r²SCAN predicts that BaAgAu2Sn (I-4m2, #119) has an orbital-resolved DOS at EF for Ba 5d (eV⁻¹ per Ba atom) of 0.39, an orbital-resolved DOS at EF for Ag 4d (eV⁻¹ per Ag atom) of 0.042, an orbital-resolved DOS at EF for Au 5d (eV⁻¹ per Au atom) of 0.10, an orbital-resolved DOS at EF for Sn 5s (eV⁻¹ per Sn atom) of 0.034 and an orbital-resolved DOS at EF for Sn 5p (eV⁻¹ per Sn atom) of 0.93.